We ran r²SCAN on CaNiO in P4₂/mmc and found that its calculated E_gap is 0.00 eV.